{"formula": "Au2Ag3", "sg": "R-3m, No. 166", "xc": "EAM (force field)", "lowest optical phonon at the zone centre (negative if imaginary) [cm⁻¹]": 32.22}
{"formula": "TiNbAl", "sg": "P63/mmc", "xc": "SCAN+rVV10", "density of states within about 0.2 eV of the Fermi level [states/eV per atom]": 0.420}
{"formula": "ScV3B8", "sg": "P6/mmm, No. 191", "case": "neutral B vacancy (site 2 of 2), 48-atom cell", "xc": "DFT-r2SCAN", "density of states within about 0.4 eV of the Fermi level [states/eV per atom]": 0.283}
{"formula": "Ca6PdAu5", "sg": "Cmmm", "case": "(010) surface, 7.5 Å film", "xc": "DFT-PBEsol", "work function [eV]": 2.99}